First-principles data

When a surface Pt atom (bonded to H and 9 Pt; level with the adsorbate-free surface's top heavy atom; one of 3 alike) beside the adsorbed product of the step Ru(dmbd)(CO)3 → C9H9O3Ru* + H* (Ru(dmbd)(CO)3 dissociates at a C-H bond of one of the diene's methyls; dmbd = 2,3-dimethylbutadiene) on clean Pt(111) (surface coverage 0.94 nm⁻²) is calculated with r²SCAN+rVV10 (remark: the program warned about the relaxation's electronic state; the product may have lower forms), the platinum–hydrogen bond length is 1.83 Å, the minimum Pt–Pt bond length is 2.72 Å and the longest Pt–Pt bond is 2.85 Å.